With RPBE ΔSCF on r2SCAN+rVV10 geometries, we obtain for a surface Ta atom (bonded to 5 N, and to N and Si of the adsorbate; 0.4 Å below the adsorbate-free surface's top heavy atom) beside reacted SiH3(NiPr2) (split into C6H16NSi (on N and Ta) and H (on Ta)) on distorted, bare (100) slab of cubic TaN (adsorption density 0.65 nm⁻²) (remark: its lab check passed, but had no case like this; the thin slab distorts; the surface is metastable, as it has a lower form; the slab is probably too thin, so it may be 0.4 eV off; its calibration, in a metal, may not carry over; other products may be lower) a core-level Ta 4f7/2 binding energy (from the Fermi level, calibrated to one measured line) of 23.83 eV.